Simulation summary

- CdAt2 (P42/nmc): LDA bulk modulus 17 GPa
- ordered Mg0.5Cd0.5S0.25Se0.75 (P3m1, no. 156): PET-MAD-S 1.6+D3(BJ) (machine-learned potential) bulk modulus 53 GPa
- TiV2Cu (F-43m): SevenNet-0 (machine-learned potential) bulk modulus 145 GPa
- CHf6 (P-31m, no. 162): PBEsol bulk modulus 125 GPa
- ordered CuAl0.5Ga0.5Te2 (I-4, no. 82): PBEsol bulk modulus 57 GPa
- N2TeZr2 (P63/mmc, no. 194): SevenNet-0 (machine-learned potential) bulk modulus 126 GPa
- AsBrSe (P21/m, no. 11): PET-MAD-S 1.6+D3(BJ) (machine-learned potential) bulk modulus 19 GPa
- HfPdNiAl (F-43m): PBEsol bulk modulus 172 GPa
- Sr3Sc2O5Se (P4/mmm): PBEsol bulk modulus 90 GPa
- AsKTe2 (R3m, no. 160): PBEsol bulk modulus 32 GPa
- Al4As2NP (Pm, no. 6): MACE-MPA-0 (machine-learned potential) bulk modulus 85 GPa
- Cu2IrZn (P4/mmm): SevenNet-0 (machine-learned potential) bulk modulus 161 GPa
- AsHgP (P3m1, no. 156): PBEsol bulk modulus 19 GPa
- AgAuS (P21/m, no. 11): SevenNet-l3i5+D3(BJ) (machine-learned potential) bulk modulus 39 GPa
- Al3Cu4Ti (I4/mmm, no. 139): HSE06 (remark: doubtful: it relaxed to a cell whose proportions differ from the given one's by over 8%) bulk modulus 126 GPa
- AgAuTi4Zr6 (I4/mmm, no. 139): PET-MAD-S 1.6 (machine-learned potential) bulk modulus 92 GPa